{"formula": "sinoite (disilicon dinitride oxide)", "xc": "the Bethe-Salpeter equation for an X-ray absorption spectrum (on r²SCAN's bands)", "Bethe–Salpeter N 1s photoabsorption cross section at the lowest-energy peak [Mb]": 3.86}